Calculated properties

Compound  Space group  Case  Theory  Surface energy [J/m²]
ZrGaSb  P4/nmm, no. 129  (001) surface plane  r2SCAN  0.51